formula & symmetry & theory & result \\
\hline
C9H20Cl2O4Ti & P-1 & r²SCAN+rVV10 & O 2p PDOS per atom integrated over occupied states 4.7; barycentre of the filled part of the O 2p band referenced to the valence band edge Ev -3.57 eV; Cl 3p PDOS per atom integrated over occupied states 5.5; barycentre of the filled part of the Cl 3p band referenced to the valence band edge Ev -1.38 eV \\
monoclinic Pu3Cs2S6 & C2/m, no. 12 & r²SCAN+rVV10 & Cs 5p PDOS per atom integrated over occupied states 6.0; barycentre of the filled part of the Cs 5p band referenced to the valence band edge Ev -8.96 eV; Pu 6d PDOS per atom integrated over occupied states 2.1; Pu 5f PDOS per atom integrated over occupied states 5.2; barycentre of the filled part of the Pu 5f band referenced to the valence band edge Ev -1.10 eV; S 3p PDOS per atom integrated over occupied states 4.6 \\